Calculated properties

[r2SCAN meta-GGA] LaOs2Si2 (space group I4/mmm, #139): V/N = 18.0 Å^3/atom
[r2SCAN meta-GGA] KNaPd2H6 (space group Fm-3m, #225): V/N = 9.9 Å^3/atom
[r2SCAN meta-GGA] Hf3Co2Si3 (space group Cmcm) (remark: the magnetic order is undecided): total magnetic moment per atom = 0.16 μB/atom
[r²SCAN+rVV10] BiCdO2I (space group I4mm, #107): volumetric mass density = 7.83 g/cc, E_coh = 3.37 eV atom⁻¹
[r2SCAN meta-GGA] ScZnGa2 (space group P4/mmm, #123): enthalpy of formation = -0.50 eV atom⁻¹
[r2SCAN meta-GGA] Ta2Fe3Co (space group P63/mmc): enthalpy of formation = -0.09 eV atom⁻¹
[r²SCAN+D4] S8I (space group P-1, #2): V/N = 29.4 Å^3/atom
[r2SCAN meta-GGA] Li5CuO4 (space group P-1, #2): enthalpy of formation = -1.71 eV atom⁻¹